InP (F-43m) with Si on 1.56% of the In sites (3.1×10²⁰ cm⁻³), periodic array of neutral dopants, at the undoped r2SCAN+rVV10 lattice, no spin-orbit coupling by LAK on r2SCAN geometries (remark: the same calculation in HSE06 missed its lab check) => theoretical band gap change of the undoped host at the same electron concentration in a jellium background -0.003 eV
O interstitial near the amorphous SiO₂/amorphous InGaZnO₄ interface, site 6.2 Å into a-InGaZnO₄ as measured from interface 2, bonding partners 1 In + 1 O + 1 Zn and 2 Ga + 1 In + 1 Zn in charge states +2 and -2, respectively by HSE06 (remark: one site in one model; a metastable level; the defect moves or rebonds away from this site; this method missed its lab check; includes rebonding) => charge transition level above the a-InGaZnO₄ VBM for +1 → 0, at the fixed geometry of the initial charge state 3.15 eV, E_relax after vertical transition (+1 → 0) 2.03 eV, ΔQ (+1/0) 19.7 amu^½ Å
the gas-phase ion-pair formation e⁻ + IrMe(CO)3 → Ir(CO)3⁻ + CH3⁺ + e⁻ by PBE0-D3(BJ)//ωB97X-D3(BJ) (remark: not checked against measurements) => 0 K thermochemical threshold energy 10.14 eV
clean (111) surface of platinum, HfCl4 adsorbed on a full inhibitor layer of acetylacetone (enol) (bound by Hacac → C5H7O2* + ½ H2; 2.4 per nm²), less one molecule per cell,, surface cell area 1.67 nm² by optB88-vdW//r2SCAN+rVV10 (remark: not checked against measurements) => non-dissociative adsorption energy (negative if bound) -1.78 eV
rock-salt ZrN (Fm-3m), Mn on Zr's site by PBEsol (remark: not checked against measurements) => change in defect formation energy at -1.5% volumetric strain under hydrostatic deformation -63 meV, change in defect formation energy at +1.5% volumetric strain under hydrostatic deformation 56 meV, ΔEf at -2% biaxial strain in the (001) plane -191 meV, ΔEf at +2% biaxial strain in the (001) plane 70 meV, ΔEf at -1% strain under uniaxial stress along [100] -36 meV, ΔEf at +1% strain under uniaxial stress along [100] 19 meV
gas-phase dissociative ionization e⁻ + SiHMe2Cl → SiHMe2⁺ + Cl + 2 e⁻ by CCSD(T)//ωB97X-D3(BJ) (remark: not checked against measurements) => 0 K thermochemical threshold energy 11.67 eV
α-cristobalite SiO₂(101) surface with a single-silanol density of 4.9 nm⁻², reaction O-SiH(NMe2)2* + H → O-SiH(NMe2)(NMeCH2)* + H2 (hydrogen abstraction by a radical; following O-H* + SiH(NMe2)3 → O-SiH(NMe2)2* + HNMe2; the grafted Si is bonded to one O of the surface), 1.63 nm² supercell by RPBE//r2SCAN+rVV10 (remark: not checked against measurements) => activation barrier relative to the adsorbed state 0.00 eV, transition-state energy relative to the separated reactants 0.08 eV, reverse activation energy from the adsorbed products 0.56 eV, Ea,overall incl. desorption (largest energy increase from any state to a later one) 0.08 eV
Si dangling bond (backed by three O) near the interface of SiO2 on Si(001) under 1.5% biaxial tension, 3.6 Å into the amorphous SiO2 from interface 2, total charge 0, reaction: Si• + H2 → Si-H + H by r2SCAN+rVV10 (remark: one path at one site in one model; the same calculation in HSE06 missed its lab check) => Ea (forward) 0.48 eV, reverse reaction barrier 0.08 eV, energy of reaction (final minus initial state) 0.40 eV
BN (F4̄3m), point defect In_B, electrically neutral by r2SCAN + T-matrix (remark: not checked against measurements) => phonon frequency at the scattering resonance 5.3 THz
Σ13 (001) twist grain boundary in fcc Ir by PBEsol (remark: not checked against measurements) => work of separation (W_sep) 5.12 J/m^2
interstitial O₂ in an amorphous In–Ga–Zn oxide with atomic ratio In:Ga:Zn = 4:2:3, at a site beside a void where it rests at charge 0 as a triplet O2 molecule, with O bonded to Zn at 2.35 Å, and O bonded to Zn at 2.41 Å, Fermi level at the conduction band minimum, against O2 gas by DD-PBE0 (remark: a learned potential made the glass; not checked against measurements, and a related check on crystals missed; without dispersion; one site in one model) => E_f (q = 0) 1.50 eV, E_f (q = -1) 0.66 eV, E_f (q = -2) 0.54 eV
third transition state in the aqueous cleavage of the Si-N bond of Si(NH2)3-NHSi(OH)3 (a cluster model of silicon nitride) by acid hydrolysis with H3O⁺, 3 further explicit waters, etchant at 1 mol/L, associative path; at this point: 2 H transfers by B3LYP-D4/C-PCM => silicon–nitrogen separation along the bond to the leaving group 1.746 angstrom, magnitude of the imaginary wavenumber 1081 cm-1
dication [Zn(C₃H₄N₂)(H₂O)₅]²⁺ in water, octahedral, singlet, ligand bound by 1 ring N, protonated at ring N; ligand, in any protonation state: imidazole by ωB97M-V/SMD//B3LYP-D4 with no outer waters => Zn–N(ring) Wiberg bond index 0.18, smallest Wiberg bond order among the Zn–OH2 bonds 0.10, greatest Zn–Ow Wiberg index among the water ligands 0.11
the gas-phase reaction SMe → S + Me by r2SCAN-D4//PBE0-D3(BJ) (remark: not checked against measurements) => bond dissociation enthalpy at 298 K 300.8 kJ mol⁻¹
H₂* dissociation to 2 H* on CH₂CHCH₂/Rh(111) at a coverage of 2.0 CH₂CHCH₂/nm², supercell area of 1.01 nm² by optB88-vdW//rev-vdW-DF2 (remark: the same calculation in rev-vdW-DF2 missed its lab check on clean surfaces' barriers) => reverse activation barrier from the separately adsorbed products 0.60 eV, transition-state level on the energy profile, with the gas-phase reactant as zero -0.30 eV, TS energy shift, covered minus clean surface, gas-referenced 0.05 eV
wurtzite BeO, point defect Moᵢ by r²SCAN (remark: the spin is unsure; a lower state may be missing; the guest may have taken a host atom's site) => N_unpaired (q = +5) 1, N_unpaired (q = +4) 2, μ_Mo in the PAW sphere at defect charge state q = +5 0.85 μB, μ_Mo in the PAW sphere at defect charge state q = +4 1.59 μB
C₂H₄ on the (321) surface of molybdenum by rev-vdW-DF2 (remark: this method missed its lab check on binding energies) => adsorption free energy in the harmonic approximation at 200 °C and 10 Pa -0.62 eV, adsorption free energy in the harmonic approximation at 300 °C and 10 Pa -0.35 eV, adsorption free energy in the harmonic approximation at 400 °C and 10 Pa -0.09 eV
amorphous carbon-doped silicon oxide (SiCOH) with a methyl/Si molar ratio of unity (represented by Si₂₂C₂₂O₃₃H₆₆), reaction Si-O + HF → Si-F + H-O of one molecule with one Si-O bond, lowest value found among bonds of this type by PBE0-D3(BJ) on r2SCAN+rVV10 geometries (remark: barely checked against measurements; the glass is a bond-switching model; probably about 0.2 eV too low, to judge by coupled cluster on molecules; a higher saddle may lie on the way) => ETS (vs. free gas + empty glass) 0.70 eV
single O₂ molecule in an interstitial position in low-density (5.53 g/cm³) amorphous InGaZnO₄, charge 0, as a triplet O2 molecule, with O bonded to no metal, and O bonded to Zn at 2.28 Å by r²SCAN (remark: a learned potential made the glass) => bond length d(O-O) 1.219 angstrom, largest harmonic vibrational wavenumber with only the defect atoms free to move 1479 cm-1, mean Bader atomic charge QB of the specified O atoms -0.06 e
Ru (P63/mmc), close-packed steps (A and B in turn) on the (0001) surface, unreconstructed, one layer high, from the vicinal (01-16) surface with terraces 7.0 Å wide, mean of two alternating steps, mean over the Ru atoms with 9 neighbours within 3.15 Å by PBEsol => displacement Δz from the ideal bulk site along the outward normal of the vicinal surface -0.07 angstrom, mean bond strain with respect to the bulk crystal -1.4 %, centroid of the occupied d-projected DOS with respect to EF -2.84 eV
amorphous Al₂O₃ with 7.2 OH per 100 Å² of surface, inhibitor layer of hexafluoroacetylacetone (enol) (bound by Hhfac + OH* → C5HO2F6* + H2O), surface cell area 1.11 nm² by HSE06-D3(BJ)//r2SCAN+rVV10 (remark: r2SCAN+rVV10 missed its lab check on layers' densities and losses; one patch of a glass that a learned potential made; the slab has a lower form) => incremental reaction energy per molecule from 0 to 0.9 molecules per nm² -0.87 eV, incremental reaction energy per molecule from 0.9 to 1.8 molecules per nm² -0.93 eV, incremental reaction energy per molecule from 1.8 to 2.7 molecules per nm² 0.46 eV, incremental reaction energy per molecule from 2.7 to 3.6 molecules per nm² 1.99 eV
the aqueous cleavage of the Si-N bond of Si(NH2)3-NH2 (a cluster model of silicon nitride) by water (helped by H2PO4⁻), 3 further explicit waters, etchant at 1 mol/L, an alternative to the lowest path found, associative path by LC-ωPBE-D3(BJ)/SMD//B3LYP-D4 (remark: this method missed its lab check; ωB97M-V's Si-N barriers are far below those from measured etch rates) => maximum Gibbs energy rise from the reactants or any minimum to a later transition state at 25 °C 40.4 kJ mol⁻¹
regular Ga–O bond near the interface between amorphous In₃GaZn₂O₈ and amorphous Al₂O₃ on top of it, 0.4 Å into the amorphous Al2O3 from interface 1, total charge 0, reaction: Ga-O + NH3 → Ga-NH2 + H-O by HSE06 (remark: one path at one site in one model; not checked against measurements) => EIS − E(site⁰) − E(NH₃, gas) 0.40 eV
pristine RuAl (110) facet, C atom (in C4H11NSi; bonded to 3 H and C; C-C 1.51 Å) of reacted SiH3(NEt2) (split into C4H11NSi (on Al and Ru) and 2 × H (on Ru)), at a coverage of 1.00/nm² by r2SCAN ΔSCF on r2SCAN+rVV10 geometries (remark: its lab check passed, but had no case like this; other products may be lower) => carbon 1s electron binding energy below the Fermi level after calibration against a single experimental peak 284.56 eV